| Formula | Symmetry | Theory | n(E ⊥ c) at 589 nm | Index of refraction for c-polarized light (589 nm) | experiment |
|---|---|---|---|---|---|
| tetragonal InP | P4$_2$/mnm | r²SCAN+rVV10 shifted to the HSE06 gap | 3.32 | 3.28 | InP (F-43m): refractive index 3.1 (298 K), refractive index 3.45 (at 918 nm) |